Calculated properties

| formula | system | theory | remark | initial-state Zn 1s core-level shift (CLS) from the mean Zn binding energy in the defect-free film [eV] | initial-state contribution to the Zn 1s binding energy shift, referenced to the same atom with no defect present [eV] |
|---|---|---|---|---|---|
| a-InGaZnO4 at a low density of 5.24 g/cm³ | Zn atom (neighbours O at 1.97, 2.00 and 2.03 Å; H at 1.66 Å; nearest metal Zn at 2.80 Å; 1.66 Å from the defect) at interstitial H (charge -1; as H on metal; nearest metals Zn at 1.7 Å, Zn at 1.8 Å, Ga at 3.3 Å, In at 3.5 Å and In at 3.6 Å) | r2SCAN | not checked against measurements; a learned potential made the glass; usually not the lowest form at this charge; includes a lasting rearrangement of the glass; without the cell's charged background, about 0.2 eV higher per unit of positive charge; with the core hole its sign may differ | 0.56 | 0.79 |